* amorphous In-Ga-Zn oxide (In:Ga:Zn = 1:4:1), O atom (bonded to 1 In, 1 Ga and 1 Zn; to 1 In, 2 Ga and 1 Zn without the defect; 3.73 Å from the defect) at an O vacancy holding two H (charge 0; as two H on metals; the missing O was bonded to 2 Ga and 1 Zn; nearest metals Ga at 1.8 Å, Ga at 2.4 Å, Zn at 2.6 Å, Ga at 3.0 Å and Ga at 3.6 Å): LAK on r2SCAN geometries (remark: such values missed their lab check; a learned potential made the glass; includes a lasting rearrangement of the glass) ¹⁷O quadrupole coupling C_Q (eQV_zz/h) 3.46 MHz
* amorphous In-Zn oxide (In:Zn = 1:2), O atom (bonded to 4 Zn; 3.81 Å from the defect) at interstitial H (charge -1; as a hydroxyl; nearest metals In at 2.4 Å, Zn at 2.5 Å, Zn at 2.5 Å, In at 2.6 Å and Zn at 3.4 Å): DFT (r2SCAN) (remark: such values missed their lab check; a learned potential made the glass; it may ionize in a larger cell; metals trap two of the electrons, and in HSE06 such forms are almost never as stable as charge +1) ¹⁷O quadrupole coupling C_Q (eQV_zz/h) -2.58 MHz, η<sub>Q</sub> 0.23
* In-Zn-O in the amorphous phase (In:Zn at. ratio 1:1), O atom (bonded to 2 In and 2 Zn; 2.63 Å from the defect) at interstitial H (charge +1; as a hydroxyl; nearest metals Zn at 2.3 Å, Zn at 2.3 Å, Zn at 2.6 Å, Zn at 2.9 Å and In at 3.0 Å): DFT (r2SCAN) (remark: such values missed their lab check; a learned potential made the glass) ¹⁷O quadrupole coupling C_Q (eQV_zz/h) -1.37 MHz, η<sub>Q</sub> 0.52
* In-Zn-O in the amorphous phase (In:Zn at. ratio 2:1), O atom (bonded to 2 In and 2 Zn; 3.75 Å from the defect) at an O vacancy holding two H (charge +2; as one H on metal and a hydroxyl; the missing O was bonded to 4 In; nearest metals In at 1.9 Å, In at 2.0 Å, In at 2.4 Å, In at 2.6 Å and In at 3.3 Å): HSE06 on r2SCAN geometries (remark: such values missed their lab check; a learned potential made the glass; includes a lasting rearrangement of the glass; the sign means little, as η is near 1) ¹⁷O quadrupole coupling C_Q (eQV_zz/h) -4.30 MHz
* Ga-Zn-O in the amorphous phase (Ga:Zn at. ratio 2:1), O atom (neighbours Ga at 1.89 Å (which has 4 O), Zn at 1.91 Å (3 O), Ga at 2.03 Å (3 O); 2.69 Å from the defect) at an O vacancy (charge 0; the missing O was bonded to 2 Ga and 1 Zn; nearest metals Ga at 1.5 Å, Ga at 1.7 Å, Zn at 2.6 Å, Zn at 3.2 Å and Ga at 3.6 Å): HSE06 on r2SCAN geometries (remark: such values missed their lab check; a learned potential made the glass) ¹⁷O quadrupole coupling C_Q (eQV_zz/h) 7.01 MHz, η<sub>Q</sub> 0.81
* In-Zn-O in the amorphous phase (In:Zn at. ratio 1:5), O atom (bonded to 4 Zn; 2.67 Å from the defect) at an O vacancy (charge +2; the missing O was bonded to 4 Zn; nearest metals Zn at 1.9 Å, Zn at 1.9 Å, Zn at 2.1 Å, Zn at 2.3 Å and Zn at 3.4 Å): LAK on r2SCAN geometries (remark: such values missed their lab check; a learned potential made the glass; includes a lasting rearrangement of the glass; the sign means little, as η is near 1) ¹⁷O quadrupole coupling C_Q (eQV_zz/h) 3.44 MHz
* amorphous multicomponent oxide with In, Ga and Zn cations in a mole ratio of 1:3:6, O atom (bonded to 1 Ga and 3 Zn at 1.94 to 2.10 Å), defect-free quenched configuration #6: DFT (r2SCAN) (remark: such values missed their lab check; a learned potential made the glass) ¹⁷O quadrupole coupling C_Q (eQV_zz/h) 5.78 MHz, η<sub>Q</sub> 0.50
* In-Ga-O in the amorphous phase (In:Ga at. ratio 1:2), O atom (bonded to 3 Ga; 2.86 Å from the defect) at an O vacancy holding one H (charge -1; as H on metal; the missing O was bonded to 3 Ga; nearest metals Ga at 1.9 Å, Ga at 2.2 Å, Ga at 2.5 Å, Ga at 2.5 Å and Ga at 2.9 Å): DFT (r2SCAN) (remark: such values missed their lab check; a learned potential made the glass; metals trap two of the electrons, and in HSE06 such forms are almost never as stable as charge +1; includes a lasting rearrangement of the glass) ¹⁷O quadrupole coupling C_Q (eQV_zz/h) 6.54 MHz, η<sub>Q</sub> 0.14
* amorphous Ga-Zn oxide (Ga:Zn = 1:2), O atom (bonded to 1 Ga and 2 Zn at 1.81 to 1.92 Å), defect-free, quenched sample 7: DFT (r2SCAN) (remark: such values missed their lab check; a learned potential made the glass) ¹⁷O quadrupole coupling C_Q (eQV_zz/h) 4.37 MHz, η<sub>Q</sub> 0.29
* a-InGaZnO<sub>4</sub> at a low density of 5.53 g/cm³, O atom (bonded to 3 Ga; to 4 Ga without the defect; 2.17 Å from the defect) at an O vacancy with one H 4.3 Å away (charge +1; as H on metal; the missing O was bonded to 3 Ga and 1 Zn; the metals nearest to the vacant site are Ga at 2.1 Å, Zn at 2.2 Å, Ga at 2.4 Å, Ga at 2.5 Å and Ga at 3.1 Å): DFT (r2SCAN) (remark: such values missed their lab check; a learned potential made the glass; the structure isn't a minimum in HSE06) ¹⁷O quadrupole coupling C_Q (eQV_zz/h) 6.16 MHz, η<sub>Q</sub> 0.22
* In-Ga-O in the amorphous phase (In:Ga at. ratio 1:5), O atom (bonded to 1 In and 2 Ga; 3.97 Å from the defect) at interstitial H (charge -1; as a hydroxyl; nearest metals Ga at 2.6 Å, Ga at 2.7 Å, Ga at 2.8 Å, Ga at 2.9 Å and Ga at 3.0 Å): LAK on r2SCAN geometries (remark: such values missed their lab check; a learned potential made the glass; metals trap two of the electrons, and in HSE06 such forms are almost never as stable as charge +1; includes a lasting rearrangement of the glass) ¹⁷O quadrupole coupling C_Q (eQV_zz/h) 6.07 MHz
* amorphous multicomponent oxide with In, Ga and Zn cations in a mole ratio of 2:1:1, O atom (bonded to 3 In and 1 Zn; 3.48 Å from the defect) at an O vacancy with one H 2.1 Å away (charge -1; as H on metal; the missing O was bonded to 2 In and 1 Ga; the metals nearest to the vacant site are Ga at 1.5 Å, In at 1.7 Å, In at 2.3 Å, Ga at 3.8 Å and In at 3.9 Å): LAK on r2SCAN geometries (remark: such values missed their lab check; a learned potential made the glass; metals trap two of the electrons, and in HSE06 such forms are almost never as stable as charge +1) ¹⁷O quadrupole coupling C_Q (eQV_zz/h) -1.91 MHz
* In-Zn-O in the amorphous phase (In:Zn at. ratio 5:1), O atom (bonded to 4 In at 2.10 to 2.27 Å), defect-free quenched configuration #4: HSE06 on r2SCAN geometries (remark: such values missed their lab check; a learned potential made the glass) ¹⁷O quadrupole coupling C_Q (eQV_zz/h) 2.60 MHz
* amorphous multicomponent oxide with In, Ga and Zn cations in a mole ratio of 2:1:2, O atom (bonded to 2 In, 1 Ga and 1 Zn; 2.82 Å from the defect) at an O vacancy (charge +2; the missing O was bonded to 2 In, 1 Ga and 1 Zn; nearest metals Ga at 1.6 Å, Zn at 2.1 Å, In at 2.6 Å, In at 2.8 Å and Zn at 3.4 Å): DFT (r2SCAN) (remark: such values missed their lab check; a learned potential made the glass) ¹⁷O quadrupole coupling C_Q (eQV_zz/h) -2.54 MHz, η<sub>Q</sub> 0.26
* amorphous In-Ga-Zn oxide (In:Ga:Zn = 3:2:1), O atom (bonded to 1 Ga and 2 Zn at 1.80 to 1.95 Å), defect-free, quenched sample 6: DFT (r2SCAN) (remark: such values missed their lab check; a learned potential made the glass; the sign means little, as η is near 1) ¹⁷O quadrupole coupling C_Q (eQV_zz/h) -4.18 MHz, η<sub>Q</sub> 0.93
* amorphous multicomponent oxide with In, Ga and Zn cations in a mole ratio of 4:1:1, O atom (bonded to 3 In and 1 Zn; to 2 In and 1 Zn without the defect; 3.71 Å from the defect) at an O vacancy with one H 3.6 Å away (charge -1; as H on metal; the missing O was bonded to 2 In, 1 Ga and 1 Zn; the metals nearest to the vacant site are Zn at 1.8 Å, In at 1.8 Å, Zn at 2.5 Å, In at 2.7 Å and In at 3.5 Å): HSE06 on r2SCAN geometries (remark: such values missed their lab check; a learned potential made the glass; it may ionize in a larger cell; metals trap two of the electrons, and in HSE06 such forms are almost never as stable as charge +1) ¹⁷O quadrupole coupling C_Q (eQV_zz/h) -3.28 MHz